Computed values

compound	space group	case	functional	remark	top optical phonon [cm⁻¹]
monoclinic Sr<sub>2</sub>Bi<sub>2</sub>O<sub>2</sub>S<sub>3</sub>	C2/m, #12	-	MACE-MPA-0 (machine-learned potential)	without LO-TO splitting	577
V3B4	Immm	+2% uniaxial strain along [100]	PET-OMat-S (machine-learned potential)	without LO-TO splitting	880
D022 NbAl<sub>3</sub>	-	uniaxial [100] strain of -1%	DFT (r2SCAN)	without LO-TO splitting	371
tetragonal NiZnAl<sub>4</sub>	I4<sub>1</sub>/amd, #141	-	DFT (PBEsol)	without LO-TO splitting	334
rhombohedral Ge<sub>2</sub>C<sub>3</sub>	R3m, #160	-	PET-MAD-S 1.6 (machine-learned potential)	without LO-TO splitting	1016
tetragonal IrNiGe<sub>4</sub>	P4/mmm, #123	-	hybrid DFT (HSE06)	without LO-TO splitting	241
chalcopyrite AgGaTe<sub>2</sub>	-	uniaxial [110] strain of -2.25%	optB88-vdW	doubtful: the pseudopotential, basis or grid may have caused an error; without LO-TO splitting	198
orthorhombic BaYAgSSe<sub>2</sub>	Cmcm, #63	-	DFT (r2SCAN)	without LO-TO splitting	250